Simulation summary

α-cristobalite SiO2(101) surface with 4.9 single silanol groups per nm², band of the Si-O stretch of OH bonded to Si (mixed with the bend of OH bonded to Si; motion of the slab's own bonds; 6 modes per cell) at the reacting site before the step O-H* + SiMe3(NC4H8) → O-SiMe2(NC4H8)* + CH4, 1.6 nm² cell
functional: r²SCAN+rVV10
remark: such values missed their lab check in r2SCAN+rVV10
ω_harm (lowest mode of the band): 890 cm^-1
highest harmonic frequency in the band: 957 cm^-1
harmonic infrared absorption frequency for surface-normal polarisation: 924 cm^-1
band position (harmonic, electric vector parallel to the surface): 911 cm^-1

Nb2N (P-31m), interstitial chlorine atom, another low site, Cl next to 6 Nb and 1 N, host N displaced off the lattice sites, 2.07 Å from the nearest ideal Nb site
functional: r2SCAN meta-GGA
remark: not checked against measurements; the lowest interstitial has a host atom off its site, which may take a high barrier to reach
energy relative to the most stable r2SCAN site (Cl with 6 Nb and 1 N neighbors, host N displaced off the lattice sites) excluding zero-point energy: 0.07 eV

amorphous GaZnO_x (Ga/Zn = 1/1), O atom (bonded to 1 Ga and 2 Zn at 1.86 to 1.92 Å), defect-free, quenched sample 5
functional: r²SCAN with semicore states
remark: such values missed their lab check; a learned potential made the glass
¹⁷O quadrupolar coupling constant C_Q: 4.74 MHz

glassy GeSe, reaction Ge-Se + NH3 → Ge-NH2 + H-Se of one molecule with one Ge-Se bond, at one 2.5 Å bond picked for a low transition state, with the attacked Ge bonded to 2 Se, and the leaving Se to 2 Ge at an angle of 93° to the bond
functional: transition-state theory on r²SCAN+rVV10
remark: not checked against measurements; a learned potential made the glass; may be several orders of magnitude too high; the attacked bond doesn't fully break; no tunnelling or back reaction
decadic logarithm of the rate coefficient in s⁻¹ for a molecule in the site neighbouring the bond at 25 °C: -14.7
log10(r/s⁻¹) for the per-bond rate r at 25 °C and an equilibrium gas pressure of 1 bar: -15.0

polar Pca2₁ HfO2 with cation-site fractions of 6.25% La and 6.25% V, stress-free, one quasi-random Hf28La2V2O64 cell, single domain, axis 1 the long one and 3 along the polarization as counted from fluorite
functional: DFT (PBEsol)
remark: not checked against measurements; uncertain, as one strain is very soft; functionals disagree widely
d33 piezoelectric coefficient: -2.0 pm/V

amorphous In-Ga oxide (In:Ga = 1:2), Ga atom (bonded to 5 O; 3.81 Å from the defect) at an O vacancy holding one H (charge +1; as H on metal; the missing O was bonded to 1 In and 3 Ga; nearest metals Ga at 1.9 Å, Ga at 1.9 Å, Ga at 2.4 Å, In at 2.7 Å and Ga at 3.2 Å)
functional: HSE06 on r²SCAN geometries
remark: such values missed their lab check; a learned potential made the glass
C_Q (e²qQ/h) of ⁷¹Ga: -22.9 MHz

bare monoclinic ZrO2(-111), surface Zr atom (bonded to 6 O, and to Cl of the adsorbate; 0.8 Å below the adsorbate-free surface's top heavy atom; one of 3 alike) beside the adsorbed product of the step SiCl3* → SiCl2* + Cl* (earlier: Si2Cl6 dissociates at its bond to SiCl3; SiCl3 = trichlorosilyl), coverage 0.75 per nm²
functional: r²SCAN on r²SCAN+rVV10 geometries
remark: the product may have lower forms
initial-state Bader charge of Zr (no core hole): 2.63 e
Bader charge of Zr with the core hole (hole charge included): 2.67 e
full span of initial-state Zr 3d5/2 XPS shifts within the set of like atoms (highest − lowest): 0.44 eV

amorphous InGaZnO_x (In/Ga/Zn molar ratio 2/1/2), In atom (bonded to 5 O; 3.28 Å from the defect) at an O vacancy (charge +2; the missing O was bonded to 2 In, 1 Ga and 1 Zn; nearest metals Ga at 1.6 Å, Zn at 1.9 Å, In at 2.5 Å, In at 2.7 Å and In at 3.3 Å)
functional: HSE06 on r²SCAN geometries
remark: such values missed their lab check, which had only other elements; a learned potential made the glass; includes a lasting rearrangement of the glass
¹¹⁵In quadrupolar coupling constant C_Q: 112 MHz

monoclinic (P21/c) HfO2 with Ca on 3.12% of the cation sites and W on 3.12% of the cation sites, stress-free, one quasi-random Hf30CaWO64 cell
functional: r²SCAN+rVV10
average QTAIM atomic charge of Ca: 1.57 e
average QTAIM atomic charge of Hf: 2.72 e
average QTAIM atomic charge of W: 3.13 e
average QTAIM atomic charge of O: -1.35 e

single-layer TiOI2 with the NbOI2-type structure, in a form that is antipolar, with alternate rows of cells reversed, on the polar form's lattice
functional: r²SCAN+rVV10
remark: not checked against measurements
energy relative to the polar phase: 1.3 meV per 8-atom cell

bare monoclinic HfO2(-111), surface Hf atom (bonded to 6 O, and to N of the adsorbate; 0.8 Å below the adsorbate-free surface's top heavy atom) beside the adsorbed product of the step SiH2(NEt2)2 → SiH2(NEt2)* + NEt2*, coverage 0.76 per nm²
functional: PBEsol ΔSCF on r²SCAN+rVV10 geometries
remark: its lab check passed, but had no case like this; the product may have lower forms; less sure for a transition metal in a compound
Hf 4f7/2 binding energy shift relative to the substrate peak: -0.34 eV

the aqueous cleavage of the Si-As bond of SiF3-AsH2 (a cluster model of arsenic-doped silicon) by water, 3 further explicit waters, in pure water, associative path
functional: B3LYP-D4/C-PCM
remark: this method missed its lab check
Gibbs free energy increase at 25 °C between the two points that define the ωB97M-V barrier: 53.3 kJ/mol

InAlP2 (P-4m2), iodine dopant on a phosphorus site
functional: HSE06 hybrid DFT
(2+/0) charge transition level above the VBM: 1.81 eV
(2+/0) charge transition level below the CBM: 0.46 eV

B2H6 adsorbed on a free monolayer of h-BN, coverage 0.74 per nm², intact
functional: r²SCAN+rVV10
net Bader charge of the adsorbate: -0.01 e
E_vac(after adsorption) − E_vac(before adsorption): 0.03 eV

HF2⁻ attack on a WO2(OH)-OWO2OH cluster representing WO3 with W–O bond rupture in aqueous medium, 3 further explicit waters, etchant at 1 mol/L, a path on which the metal first binds the new group
functional: r²SCAN-D4/SMD//B3LYP-D4
remark: this method missed its lab check; includes the metal's uptake of water; the metal may hold too few waters; forms with a further bridge, which can be much lower, were left out
ΔG of the product complex vs. separated reactants (25 °C): -85.5 kJ/mol

single iron atom on the (0001) face of zirconium
functional: DFT (PBEsol)
remark: the same calculation in r2SCAN+rVV10 missed its lab check on metal adatoms; functionals disagree on its spin; one such structure, met by chance
E_ad from the free atom, after surface incorporation or rearrangement: -5.987 eV

hexagonal La2O3 (P-3m1), Al on La's site next to N on O's site, charge +2, spin 1/2, on the O site with 4 La at a mean 2.39 Å, about C1 symmetry, nucleus: Al with 3 O at 1.78 Å and 1 N at 1.94 Å, part of the defect, 1.94 Å from the atom with the most spin
functional: r²SCAN on HSE06 geometries
²⁷Al quadrupolar coupling constant: -8.82 MHz
spin-up minus spin-down electron count in the atom's Voronoi cell: 0.003 electrons

H interstitial near the interface of pseudomorphic In0.5Ga0.5P with GaAs(001), 4.2 Å into the GaAs from interface 1, bonded to 1 As + 1 Ga at charge +1, bonded to 1 Ga at charge -1
functional: HSE06 hybrid DFT
remark: one site in one model; this method missed its lab check
isotropic part of the 75As hyperfine tensor at the atom with the largest spin, charge state 0: 324.1 MHz

NiSi2 (Fm-3m), F trapped at a vacancy of Si
functional: r2SCAN meta-GGA
remark: not checked against measurements
log10 of the vacancy-to-host-atom ratio at which half of the fluorine is trapped at 100 °C: -17.2
log10 of the vacancy-to-host-atom ratio at which half of the fluorine is trapped at 400 °C: -10.0
log10 of the vacancy-to-host-atom ratio at which half of the fluorine is trapped at 800 °C: -6.7

Si-O bond breaking by F⁻(aq) in SiGe modeled as a Si(GeH3)3-OH cluster, 3 further explicit waters, etchant at 1 mol/L, associative path
functional: ωB97M-V/SMD//B3LYP-D4
remark: this method missed its lab check
Gibbs energy of activation at 25 °C taken as the largest increase from the reactants or any preceding minimum: 85.8 kJ/mol
log10 of the per-bond transition state theory rate in s⁻¹ at 25 °C in 1 M etchant: -2.2
base-10 logarithm of the second-order rate constant per bond in L/(mol·s) from the Eyring equation at 25 °C and infinite dilution: -2.2

wurtzite BeO (P6_3mc), pair made of a lithium dopant on a beryllium site and a lithium dopant on a beryllium site, in its lowest form at each charge
functional: r2SCAN meta-GGA
remark: not checked against measurements
minimum eigenvalue of the elastic dipole tensor P(q = -1), electron chemical potential at the VBM (positive for a defect that expands the host): 3.6 eV
intermediate principal value of the elastic dipole tensor (positive = expansive) for charge state -1, Fermi level at the VBM: 18.1 eV
maximum principal elastic dipole, charge -1, E_F − E_VBM = 0 (positive for expansion): 18.5 eV

monoclinic Ga2O3, lithium dopant on a gallium site, charge 0, spin 1, on the Ga site with 4 O at a mean 1.84 Å, about C1 symmetry, nucleus: O with 1 Li at 1.97 Å and 2 Ga at 2.02 Å, with the most spin
functional: r²SCAN on HSE06 geometries
¹⁷O quadrupolar coupling constant C_Q: -13.2 MHz
spin-up minus spin-down electron count in the atom's Voronoi cell: 0.848 electrons

interstitial Si near the interface of HfO2/SiO2 on Si(001), 2.2 Å into the amorphous SiO2 from interface 2, the first interface of SiO2 with HfO2, bonded to 4 O at charge +2, bonded to 2 O at charge 0
functional: TASK
remark: one site in one model; a metastable level in HSE06; includes a wider rearrangement of the stack; the defect moves or rebonds away from this site; its depth differs with its charge; the same calculation in HSE06 missed its lab check
(+1/0) charge transition level above the Si VBM: 0.01 eV

amorphous In-Ga-Zn oxide (In:Ga:Zn = 1:1:4), nearest metal to an H on metal at interstitial H (charge -1)
functional: LAK ΔSCF on r²SCAN geometries
remark: not checked against measurements; a learned potential made the glass; some sites include a lasting rearrangement of the glass; most sites probably have a lower form
Zn 2p ΔBE spread (1σ over the 17 selected sites that are Zn): 0.20 eV

fluorinated α-Al2O3(1-102), with 8.2 terminal F and 8.2 bridging F per nm², recoil ejection of AlF3 from the surface, kick along the outward normal to the group AlF3 as a whole with ligands that it shared with its neighbours, which has 3 Al-O and 4 F-Al bonds to the surface and whose Al lies 1.57 Å below the highest atom, 1.22 nm² cell at 0 K
functional: r2SCAN meta-GGA
mean Bader charge on the bonded O neighbors before the kick: -1.66 e

wurtzite Zn0.67Mg0.33O:Sc with 8.33% cation-site substitution and 4.17% of cation sites vacant for charge compensation, stress-free, one quasi-random Zn26Mg16Sc4O48 cell, uniform polarization reversal through the layered hexagonal structure
functional: DFT (PBEsol)
P_s along c (ΔP/2): 66.0 μC/cm2

Al(CH3)3/Al-terminated Al3Ta(110) with an Br precoverage of 7.2 nm⁻², 1.4 nm² cell
functional: optB88-vdW//rev-vdW-DF2
remark: the same calculation in rev-vdW-DF2 missed its lab check on clean surfaces; the surface itself rearranges; the layer rearranges into a lower form than its reference; the layer has a lower arrangement that the search missed; may include a further rebuilding of the surface
adsorption energy, with more negative values meaning stronger binding: -0.69 eV

Si (Fd-3m), ordered alloy with N on 1 of 16 Si sites, neutral Si15N cell of symmetry R3m, in shear on (111) along [11-2], other stresses relaxed
functional: r2SCAN meta-GGA
remark: not checked against measurements; the structure may change to another form before the highest stress; the cell distorts with no load, and only one orientation of that was followed; earlier instabilities weren't tested; the guest probably rearranges at a first, lower peak
ideal shear strength (a later, higher peak of the true stress): 5.86 GPa

formation of HCO* and OH* from HCOOH* on molybdenum (110) precovered with CH2CHCH2 at an areal density of 2.7 × 10¹⁴ cm⁻², 1.12 nm² cell
functional: RPBE//rev-vdW-DF2
remark: any barrier to entering the layer is left out
transition-state energy relative to the gas-phase reactant: 0.04 eV

amorphous InZnO_x (In/Zn = 1/2), O atom (bonded to 2 In and 2 Zn; to 3 In and 2 Zn without the defect; 3.37 Å from the defect) at an O vacancy with two H 4.3 Å away (charge 0; as two H on metals; the missing O was bonded to 4 In; the metals nearest to the vacant site are In at 2.2 Å, In at 2.7 Å, In at 2.7 Å, In at 2.9 Å and Zn at 3.0 Å)
functional: LAK on r²SCAN geometries
remark: such values missed their lab check; a learned potential made the glass; includes a lasting rearrangement of the glass
¹⁷O quadrupolar coupling constant C_Q: -1.21 MHz

Al(C2H5)3I* → Al(C2H5)3* + I* step on the (101) face of Al/Cu-terminated θ-CuAl2
functional: rev-vdW-DF2
remark: this method missed its lab check; only an estimate, as no saddle converged
E_TS − E_IS, with the adsorbed reactant as initial state: 0.19 eV

β-Si3N4(0001) surface terminated with 6.0 NH2 and 6.0 NH per nm², band of the symmetric N-H stretch of NH2 bonded to Hf (the lower in wavenumber of 2 such; one mode per cell) at the reacting site before the step N-HfCl(NH2)2* + NH3 → N-Hf(NH2)3* + HCl (earlier: HfCl4 binds at N-H and loses Cl as HCl, then NH3 replaces the grafted group's Cl with NH2, releasing HCl (twice)), 1.5 nm² cell
functional: DFT (PBEsol)
remark: not checked against measurements; rough, from few k-points
IR intensity per cell summed over both in-plane directions: 1.3 km/mol